First-principles data

Crystal  Symmetry  Case  Theory  Result
fcc Ir  -  uniaxially strained by +1.2% along [001]  PET-MAD-S 1.6 (machine-learned potential)  energy relative to the unstrained structure 2.330 meV atom⁻¹; longitudinal stress in uniaxial tension (+) or compression (−) 4.452 GPa
Mg2Si  Fm-3m, #225  uniaxially strained by -2.4% along [111]  rSCAN  energy relative to the unstrained structure 4.710 meV atom⁻¹; longitudinal stress in uniaxial tension (+) or compression (−) -3.030 GPa
CaZn2Sb2  P-3m1, #164  +2% (0001) biaxial strain, out-of-plane dimension fixed  GGA-PBEsol  energy relative to the unstrained structure 7.552 meV atom⁻¹; average of the two in-plane principal stresses (tension taken as positive) 2.359 GPa
Ca2N  R-3m  +1.5% biaxial strain in the (0001) plane, other dimensions held  PET-OMAD-S (machine-learned potential)  energy relative to the unstrained structure 3.888 meV atom⁻¹; average of the two in-plane principal stresses (tension taken as positive) 1.607 GPa
AlBP2  P3m1, #156  uniaxially strained by -1.5% along [1-100]  PET-OMat-S (machine-learned potential)  energy relative to the unstrained structure 1.762 meV atom⁻¹; longitudinal stress in uniaxial tension (+) or compression (−) -2.380 GPa
zinc-blende GaAs  -  +2.4% (001) biaxial strain, out-of-plane dimension fixed  GGA-PBE  energy relative to the unstrained structure 11.28 meV atom⁻¹; average of the two in-plane principal stresses (tension taken as positive) 3.019 GPa
rock-salt TiN  Fm-3m  -2% uniaxial strain along [111]  SevenNet-l3i5 (machine-learned potential)  energy relative to the unstrained structure 3.922 meV atom⁻¹; longitudinal stress in uniaxial tension (+) or compression (−) -6.451 GPa
GaAlAs2  P3m1  +3.6% uniaxial strain along [0001]  revTPSS  energy relative to the unstrained structure 12.00 meV atom⁻¹; longitudinal stress in uniaxial tension (+) or compression (−) 4.559 GPa
half-Heusler YNiSb  -  +3.6% (001) biaxial strain  PET-OMAD-S (machine-learned potential)  energy relative to the unstrained structure 33.24 meV atom⁻¹; average of the two in-plane principal stresses (tension taken as positive) 6.705 GPa
rhombohedral GeTe  -  +2.4% (0001) biaxial strain  r²SCAN  energy relative to the unstrained structure 8.737 meV atom⁻¹; average of the two in-plane principal stresses (tension taken as positive) 2.095 GPa
ZB InP  -  uniaxially strained by -2.4% along [111]  GFN1-xTB (tight binding)  energy relative to the unstrained structure 4.057 meV atom⁻¹; longitudinal stress in uniaxial tension (+) or compression (−) -2.037 GPa
antifluorite Li2Se  Fm-3m  +0.5% biaxial strain in the (001) plane  SevenNet-0 (machine-learned potential)  energy relative to the unstrained structure 0.196 meV atom⁻¹; average of the two in-plane principal stresses (tension taken as positive) 0.336 GPa
fluorite-type SrCl2  Fm-3m  +3% biaxial strain in the (001) plane, other dimensions held  PBE+D3(BJ)  energy relative to the unstrained structure 13.27 meV atom⁻¹; average of the two in-plane principal stresses (tension taken as positive) 2.376 GPa
SiGe  P-3m1  +2% biaxial strain in the (0001) plane  GFN1-xTB (tight binding)  energy relative to the unstrained structure 9.172 meV atom⁻¹; average of the two in-plane principal stresses (tension taken as positive) 3.077 GPa
fcc Ca  Fm-3m, #225  -4.5% (001) biaxial strain, out-of-plane dimension fixed  MEAM (force field)  energy relative to the unstrained structure 24.69 meV atom⁻¹; average of the two in-plane principal stresses (tension taken as positive) -2.266 GPa
Mo  Im-3m  -1.6% biaxial strain in the (001) plane  PET-OMat-S (machine-learned potential)  energy relative to the unstrained structure 12.56 meV atom⁻¹; average of the two in-plane principal stresses (tension taken as positive) -8.134 GPa